Computed values

Formula; Symmetry; Theory; Result; experimental value
SrPd4SnP2; P4/mmm, No. 123; r²SCAN; cell volume per atom 18.3 A^3/atom; -
K3Y2ScS6; C2/m, No. 12; r²SCAN+rVV10; "average net Bader charge per K atom 0.80 e; average net Bader charge per Y atom 2.03 e; average net Bader charge per Sc atom 1.91 e; average net Bader charge per S atom -1.39 e"; -
Ti2(PO4)2(SeO4); Cc, No. 9; r²SCAN shifted to the HSE06 gap; "refractive index at 589 nm in a direction 50° from the a axis 1.86; refractive index nb at 589 nm 1.90; index of refraction at 589 nm for light polarized 16° from the c-axis 1.91"; -
Hf4AlGe7; I-4m2, No. 119; r²SCAN; "shortest Ge–Ge distance 2.64 Å; minimum Al–Ge interatomic distance 2.67 Å; minimum Hf–Ge interatomic distance 2.72 Å"; -
Sc2Ni3Ge4; Cmce, No. 64; r²SCAN; "minimum Ni–Ge interatomic distance 2.36 Å; minimum Sc–Ge interatomic distance 2.84 Å"; -
CrF3; R-3; r²SCAN+U+rVV10; magnetic moment on the chromium atom 2.42 Bohr magnetons; CrF3 (R-3c): ordered moment = 3 μB (for Cr, 4.2 K)
CNS2F5; P-1, No. 2; r²SCAN+rVV10; "hole eff. mass (3° from [101]) 5.9 m_e; hole eff. mass (31° from [10−1]) 12 m_e; hole effective mass at 11° from the normal to the ac plane 20 m_e"; -
RbK2PtO2; Pnnm; HSE; "largest sphere-integrated Pt moment magnitude 0.43 Bohr magnetons; largest sphere-integrated O moment magnitude 0.20 Bohr magnetons"; -